Simulation summary

Crystal, Symmetry, Theory, L*, CIE a*, b* value, Chroma (C*_ab)
ZnFe2V, Fm-3m, r²SCAN, 80, -4, 2, 4
Ga2RuTh, P21/m, r²SCAN, 78, -1, 1, 1
SnGe4Se5, C2/m, r²SCAN, 87, -5, 1, 5
RhNiSi2, P4mm, r²SCAN, 76, 0.00, 4, 4
AgLaO3, R-3c, r²SCAN, 58, 3, 0.00, 3
neodymium monotelluride, Fm-3m, r²SCAN+rVV10, 50, 24, 12, 27
Ru5GaGe4, P4/mmm, r²SCAN, 73, -1, -7, 7
YbNi2Ge, P63/mmc, r²SCAN, 76, 4, 7, 8